Computed values

| Crystal | Space group | Functional | Volume [Å³ per atom] |
|---|---|---|---|
| TaNbV2C3 | R3m | r²SCAN | 11.1 |